LuCuO₂ in P6₃/mmc, (21-30)-oriented surface
functional: r2SCAN meta-GGA
surface energy: 1.11 J/m²

Ta₂Ru₄CdSn in I4₁/amd
functional: r2SCAN+rVV10
shear modulus: 123 GPa
Young's modulus: 316 GPa